{"compound": "free-standing HfO2 slab (parent phase: tetragonal P42/nmc, orientation: (112), cation layers: 8)", "system": "1 adsorbed HCl per face per 36 Å² surface unit cell, indices based on a 3.6 × 3.6 × 5.2 Å unit cell", "method": "r2SCAN+rVV10", "remark": "not checked against measurements; it may have no barrier to the lower form; only metastable", "deviation of the cation interplanar spacing d_2,3 from its bulk value (planes indexed from the surface, averaged over the two film surfaces) [%]": 4.7, "deviation of the cation interplanar spacing d_3,4 from its bulk value (planes indexed from the surface, averaged over the two film surfaces) [%]": -0.5, "deviation of the cation interplanar spacing d_4,5 from its bulk value (planes indexed from the surface, averaged over the two film surfaces) [%]": 2.0}